First-principles data

PBE run on LaAuAl3 (I4mm), (100) surface, 4.4 Å film finished: mean nearest-neighbour distance = 2.735 Å, film thickness t from the outermost nuclear positions = 2.326 Å, minimum nearest-neighbour distance = 2.603 Å
MS2 run on cubic ScLiSn (F-43m, cubic), neutral Vac_Sn, 24-atom cell, chemical potentials of the pure elements (remark: doubtful: it includes the strain energy of another functional's geometry) finished: formation enthalpy = 3.59 eV
PBE run on monoclinic RuNiGeSi (Pm, monoclinic) finished: bulk modulus B = 175 GPa
PBEsol run on In2SbAs (P-4m2) finished: calculated density = 5.691 g/cm3, mean nearest-neighbour distance = 2.695 Å, average distance between As and its 4 nearest neighbours = 2.665 Å, average distance between Sb and its 4 nearest neighbours = 2.785 Å
LDA run on rhombohedral InBAs2 (11-20) surface (R3m, rhombohedral), 5.7 Å thick layer finished: calculated smallest direct gap = 0.555 eV
HSEsol run on rhombohedral bismuth(III) telluride (R-3m, rhombohedral), freestanding sheet, 2-layer slab finished: E_vac − E_CBM = 4.52 eV [lab value: Bi2Te3 (R-3m): electron affinity = 5.2 eV]
PBE+D3 run on cubic cadmium(II) oxide (110) surface (F-43m, cubic), 5.4 Å thick layer finished: E_vac − E_CBM = 4.73 eV
PW91 run on LaYAl2O6 (R32), neutral Al vacancy, 40-atom cell, from the pure elements (remark: doubtful: it includes the strain energy of another functional's geometry) finished: formation enthalpy = 11.83 eV
WC run on cubic Ni4MnAl3 (Im-3m, cubic) (remark: not the ground state) finished: electronic DOS in a window of about ±0.4 eV centered on the Fermi energy = 0.596 states/eV per atom, spin polarization ratio near the Fermi energy = -26.28 %, maximum site-projected spin moment = 3.113 μB
PBEsol run on cubic PdAl2 (Fm-3m, cubic) finished: electronic DOS in a window of about ±0.2 eV centered on the Fermi energy = 0.389 states/eV per atom, mean carrier speed at the Fermi energy = 10.55 10⁵ m/s
BLYP run on monoclinic cobalt monogermanide (100) surface, 17.4 Å thick layer finished: electronic DOS in a window of about ±0.2 eV centered on the Fermi energy = 0.685 states/eV per atom
HSE06@PBE run on m-zirconium dioxide (001) surface, 7.8 Å thick layer finished: ionization potential = 8.37 eV
PET-OMat-S (machine-learned potential) run on trigonal Ge2SbAuTe5 (P3m1, trigonal) finished: lowest zone-center optical phonon frequency (negative if imaginary) = -52.64 1/cm
PBE+D3(BJ) run on monoclinic Mo3SeS5 (Cm, monoclinic), freestanding sheet, 1-layer finished: mean nearest-neighbour distance = 2.415 Å, separation of the outermost nuclei along the surface normal = 3.298 Å, lattice parameter a = 5.493 Å
PBEsol run on rhombohedral Sb (R-3m), (0001) surface, 11.0 Å film finished: γ_surf = 0.29 J m-2
PBEsol run on L12-ordered Cu3Ag, neutral Vac_Ag, supercell size: 32 atoms finished: electronic DOS in a window of about ±0.4 eV centered on the Fermi energy = 0.313 states/eV per atom